HSE06 hybrid DFT gives O on N's site next to S on N's site in BN [F-43m] (charge +1, spin 1/2, about Cs symmetry, nucleus: B with 3 N at 1.53 to 1.54 Å and 1 S at 1.79 Å, 2.95 Å from the atom with the most spin, mean of 2 alike) (remark: this charge is never the stable one; in a test radical the isotropic part was over 25% off the all-electron value) a principal ¹¹B hyperfine coupling constant of smallest magnitude of 4.49 MHz, a ¹¹B principal hyperfine component A_2 (intermediate in magnitude) of 5.22 MHz, a largest-magnitude principal value of the ¹¹B hyperfine tensor of 9.86 MHz and a core contribution to A_iso(¹¹B) of -1.83 MHz. harmonic transition-state theory on rev-vdW-DF2 predicts that the reaction H2O* → OH* + H* on Mo(110) precovered with 4.5 N(CH3)2 per nm² (1.12 nm² cell) (remark: this method missed its lab check on clean surfaces' barriers; the layer rearranges into a higher form than its reference, and a lower one may exist) has a 200 °C forward rate constant, log10(k/s⁻¹) of 9.8, a 300 °C forward rate constant, log10(k/s⁻¹) of 10.2, a 400 °C forward rate constant, log10(k/s⁻¹) of 10.5 and a log10 k_b (s⁻¹ per site, unit coverages) at 300 °C of -1.8. HSE06 on r2SCAN geometries predicts that an O atom (bonded to 1 Ga and 3 Zn; 3.20 Å from the defect) at an O vacancy (charge +2; the missing O was bonded to 2 Ga and 2 Zn; nearest metals Ga at 2.2 Å, Zn at 2.4 Å, Zn at 2.5 Å, Ga at 2.6 Å and Ga at 3.2 Å) in non-crystalline Ga-Zn oxide of metal composition Ga:Zn = 1:1 (remark: such values missed their lab check; a learned potential made the glass) has a ¹⁷O QCC (C_Q) of 2.51 MHz. r2SCAN ΔSCF on r2SCAN+rVV10 geometries predicts that an O atom (in GaHO; bonded to H and Ga, and to Hf of the surface) of the adsorbed product of the step O-H* + O-Ga(OH)2* → (O)2Ga(OH)* + H2O (earlier: GaMe3 binds at O-H and loses Me as CH4, then H2O replaces the grafted group's Me with OH, releasing CH4 (twice)) on hydroxylated monoclinic HfO2 (-111) facet with 2.3 terminal OH and 2.3 μ-OH groups per nm² (surface coverage 0.76 nm⁻²) (remark: its lab check passed, but had no case like this; the product may have lower forms) has an O 1s core ionization energy (relative to the vacuum level of the surface with no adsorbate, calibrated using one experimental peak) of 537.35 eV, an O 1s BE shift from the substrate signal of 2.14 eV, an initial-state part of BE(O 1s) − BE(substrate O 1s) of 1.07 eV and a core-hole screening contribution to the O 1s BE shift relative to the substrate signal of 1.07 eV. binary-encounter-Bethe (BEB) theory on G0W0 levels//ωB97X-D3(BJ) gives gaseous TeCl(SH) (name: chloro(sulfanyl)tellurium) (remark: not checked against measurements) a peak position of the electron-impact ionization cross section of 58 eV. optB86b-vdW on r2SCAN geometries predicts that V impurity in cubic NiAl (nickel monoaluminide) [Pm-3m] (chemical potentials bounded by the elemental phases or spontaneous vacancy formation, competing compounds not considered) (remark: the same calculation in r2SCAN missed its lab check; this route is in doubt) has an equilibrium activation energy for diffusion by the Ni vacancy mechanism, relative to its most stable site (Ni-rich limit) of 5.36 eV and an equilibrium activation energy for diffusion by the Ni vacancy mechanism, relative to its most stable site (Al-rich limit) of 2.46 eV. r2SCAN on r2SCAN+rVV10 geometries gives intact adsorbed SiMe3(NHSiMe3) on amorphous Si3N4 with 4.3 NH2 and 4.3 NH per nm² (coverage 0.86 per nm²) (remark: one small patch, and a learned potential made the glass; the surface is metastable, as it has a lower form) a change in vacuum level on adsorption (after minus before) of 0.51 eV. r2SCAN meta-GGA gives a Pd substitutional on Ni in trigonal Ni2Al3 [P-3m1] a Pd Bader charge of -3.06 e, a magnetic moment on the Pd atom of 0 μ_B, a defect relaxation volume of 6.4 Å³, a nearest Pd–Al separation of 2.47 Å and a nearest Pd–Ni separation of 2.76 Å.